First-principles data

Ir2Pt2GeSi3 in Pm, +3% uniaxial strain along [100] by PET-OMAD-S (machine-learned potential) → volume 14.9 Å³/atom
TlAlPAs in No. 156 by r²SCAN → volume 25.1 Å³/atom